Simulation summary

cubic ordered YGa0.5Al0.5 [Fm-3m] / r2SCAN / electrons per atom (filled shells, Y 4d): 2.2 / band centre from the Fermi level (filled shells, Y 4d): -2.22 eV / electrons per atom (filled shells, Ga 4s): 1.2 / band centre from the Fermi level (filled shells, Ga 4s): -6.57 eV / electrons per atom (filled shells, Ga 4p): 2.2 / band centre from the Fermi level (filled shells, Ga 4p): -2.34 eV
triclinic C26H26Cd2N4O10 [P-1] / r2SCAN+rVV10 / electrons per atom (filled shells, C 2p): 2.7 / band centre from the valence band top (filled shells, C 2p): -4.79 eV / electrons per atom (filled shells, O 2p): 4.8 / band centre from the valence band top (filled shells, O 2p): -3.20 eV
monoclinic BaGaBi2 [C2/c] / r2SCAN+rVV10 / electrons per atom (filled shells, Ba 5p): 6.0 / band centre from the Fermi level (filled shells, Ba 5p): -14.27 eV / electrons per atom (filled shells, Ga 4s): 1.3 / band centre from the Fermi level (filled shells, Ga 4s): -6.52 eV / electrons per atom (filled shells, Ga 4p): 2.2 / electrons per atom (filled shells, Bi 6s): 1.8
tetragonal ScIr4Sn6 [I-42m] / r2SCAN / electrons per atom (filled shells, Sn 5p): 2.6 / band centre from the Fermi level (filled shells, Sn 5p): -4.06 eV
hexagonal Fe4ZnGaC2 [P-6m2] / r2SCAN / electrons per atom (filled shells, Ga 4p): 2.3 / band centre from the Fermi level (filled shells, Ga 4p): -4.48 eV / electrons per atom (filled shells, C 2p): 3.4 / band centre from the Fermi level (filled shells, C 2p): -5.94 eV
monoclinic ZnV3O(PO4)3 [P2_1] / r2SCAN+U / electrons per atom (filled shells, O 2p): 5.0 / band centre from the valence band top (filled shells, O 2p): -5.01 eV
Hg(NO3)I [Pnma] / r2SCAN+rVV10 / electrons per atom (filled shells, O 2p): 4.5 / band centre from the valence band top (filled shells, O 2p): -3.12 eV
orthorhombic SrCaMnS3 [Pnma] / r2SCAN / electrons per atom (filled shells, Mn 3d): 5.4 / band centre from the valence band top (filled shells, Mn 3d): -2.32 eV / electrons per atom (filled shells, S 3p): 5.3 / band centre from the valence band top (filled shells, S 3p): -2.25 eV
Ti5PtZn2 [I4/mmm] / r2SCAN / electrons per atom (filled shells, Ti 3d): 3.0 / band centre from the Fermi level (filled shells, Ti 3d): -1.47 eV / electrons per atom (filled shells, Pt 5d): 8.9 / band centre from the Fermi level (filled shells, Pt 5d): -3.94 eV / electrons per atom (filled shells, Zn 3d): 9.9 / band centre from the Fermi level (filled shells, Zn 3d): -7.25 eV
ErMoC2 [Pnma] / r2SCAN / electrons per atom (filled shells, Er 5d): 2.1 / electrons per atom (filled shells, Mo 4d): 4.8 / electrons per atom (filled shells, C 2p): 3.2 / band centre from the Fermi level (filled shells, C 2p): -3.45 eV
Ti2CuIn [P4/mmm] / r2SCAN / electrons per atom (filled shells, Ti 3d): 2.9 / band centre from the Fermi level (filled shells, Ti 3d): -1.47 eV / electrons per atom (filled shells, Cu 3d): 9.6 / band centre from the Fermi level (filled shells, Cu 3d): -3.30 eV / electrons per atom (filled shells, In 5s): 1.1 / band centre from the Fermi level (filled shells, In 5s): -6.32 eV
tetragonal Ti2Pd9Al [P4/mmm] / r2SCAN / electrons per atom (filled shells, Ti 3d): 2.6 / band centre from the Fermi level (filled shells, Ti 3d): -2.52 eV / electrons per atom (filled shells, Pd 4d): 9.3 / band centre from the Fermi level (filled shells, Pd 4d): -3.06 eV / electrons per atom (filled shells, Al 3p): 1.9 / band centre from the Fermi level (filled shells, Al 3p): -3.96 eV
triclinic V3O4F2 [P-1] / r2SCAN+U / electrons per atom (filled shells, V 3d): 3.0 / band centre from the valence band top (filled shells, V 3d): -2.99 eV / electrons per atom (filled shells, O 2p): 4.9 / band centre from the valence band top (filled shells, O 2p): -4.31 eV / electrons per atom (filled shells, F 2p): 5.6 / band centre from the valence band top (filled shells, F 2p): -6.55 eV
La3AuIn3 [C2/m] / r2SCAN / electrons per atom (filled shells, La 5d): 2.0 / band centre from the Fermi level (filled shells, La 5d): -1.65 eV / electrons per atom (filled shells, La 4f): 0.1 / band centre from the Fermi level (filled shells, La 4f): -1.06 eV / electrons per atom (filled shells, Au 5d): 9.5 / band centre from the Fermi level (filled shells, Au 5d): -4.60 eV
monoclinic HfZr2Fe2Pd2As4 [Pm] / r2SCAN / electrons per atom (filled shells, Hf 5d): 3.0 / band centre from the Fermi level (filled shells, Hf 5d): -3.14 eV / electrons per atom (filled shells, Zr 4d): 3.1 / band centre from the Fermi level (filled shells, Zr 4d): -2.93 eV / electrons per atom (filled shells, Fe 3d): 6.8 / band centre from the Fermi level (filled shells, Fe 3d): -2.74 eV
tetragonal LaPd4Ag2 [I4/mmm] / r2SCAN / electrons per atom (filled shells, La 5d): 1.9 / band centre from the Fermi level (filled shells, La 5d): -2.87 eV / electrons per atom (filled shells, La 4f): 0.2 / band centre from the Fermi level (filled shells, La 4f): -2.24 eV / electrons per atom (filled shells, Pd 4d): 9.4 / band centre from the Fermi level (filled shells, Pd 4d): -2.45 eV
triclinic Fe12O13 [P1] / r2SCAN+U / electrons per atom (filled shells, Fe 3d): 6.1 / band centre from the valence band top (filled shells, Fe 3d): -3.96 eV / electrons per atom (filled shells, O 2p): 5.2 / band centre from the valence band top (filled shells, O 2p): -4.26 eV
Rb2K2ZnAs2 [R-3m] / r2SCAN+rVV10 / electrons per atom (filled shells, As 4s): 1.8 / band centre from the valence band top (filled shells, As 4s): -9.27 eV / electrons per atom (filled shells, As 4p): 4.7 / band centre from the valence band top (filled shells, As 4p): -0.80 eV
Rb2HgHfI6 [R-3] / r2SCAN+rVV10 / electrons per atom (filled shells, Rb 4p): 6.0 / band centre from the valence band top (filled shells, Rb 4p): -11.01 eV / electrons per atom (filled shells, Hg 5d): 10 / band centre from the valence band top (filled shells, Hg 5d): -5.01 eV / electrons per atom (filled shells, Hf 5d): 2.6 / electrons per atom (filled shells, I 5p): 5.4
orthorhombic WPdB [Cmcm] / r2SCAN / electrons per atom (filled shells, W 5d): 4.8 / band centre from the Fermi level (filled shells, W 5d): -3.91 eV / electrons per atom (filled shells, Pd 4d): 9.2 / band centre from the Fermi level (filled shells, Pd 4d): -3.65 eV / electrons per atom (filled shells, B 2p): 2.6 / band centre from the Fermi level (filled shells, B 2p): -6.13 eV
hexagonal Sc5Bi3 [P6_3/mcm] / r2SCAN / electrons per atom (filled shells, Sc 3d): 2.0 / band centre from the Fermi level (filled shells, Sc 3d): -1.61 eV / electrons per atom (filled shells, Bi 6s): 1.6 / band centre from the Fermi level (filled shells, Bi 6s): -11.79 eV / electrons per atom (filled shells, Bi 6p): 3.9 / band centre from the Fermi level (filled shells, Bi 6p): -3.45 eV
NbRhIrGa [I-4m2] / r2SCAN / electrons per atom (filled shells, Nb 4d): 4.1 / band centre from the Fermi level (filled shells, Nb 4d): -3.71 eV / electrons per atom (filled shells, Rh 4d): 8.3 / band centre from the Fermi level (filled shells, Rh 4d): -3.33 eV / electrons per atom (filled shells, Ir 5d): 7.9 / band centre from the Fermi level (filled shells, Ir 5d): -3.62 eV
tetragonal C8H24FeGe4N2S10 [I-4] / r2SCAN+rVV10 / electrons per atom (filled shells, N 2p): 2.3 / band centre from the valence band top (filled shells, N 2p): -8.13 eV / electrons per atom (filled shells, H 1s): 0.6 / band centre from the valence band top (filled shells, H 1s): -6.95 eV / electrons per atom (filled shells, Fe 3d): 6.3 / band centre from the valence band top (filled shells, Fe 3d): -3.10 eV
monoclinic Cs2U4Nb4O23 [Cm] / r2SCAN / electrons per atom (filled shells, Nb 4d): 2.5 / band centre from the valence band top (filled shells, Nb 4d): -3.88 eV / electrons per atom (filled shells, O 2p): 4.6 / band centre from the valence band top (filled shells, O 2p): -2.42 eV